Calculated properties

[DFT-LDA] rock-salt SmTe [Fm-3m], 4f electrons in the valence: spin moment per Sm atom = 5.71 Bohr magnetons
[RPBE] rhombohedral Sm (remark: 4f moments left out): spin moment per Sm atom = 0.00 Bohr magnetons; vs observed: ordered moment 0.1 μB (rhombohedral, for Sm)
[r2SCANh] NaCl-type SmS, 4f electrons in the valence: spin moment per Sm atom = 5.79 Bohr magnetons